At the MACE-MPA-0 (machine-learned potential) level, Cu1 Pd2 V1 (No. 22) (remark: doubtful: the cell and its end members may not have kept one structure) shows an energy of mixing ΔE$_{mix}$ (reference states: VPd$_3$ and VCu$_3$, both in space group I4/mmm) of -37.45 meV/atom.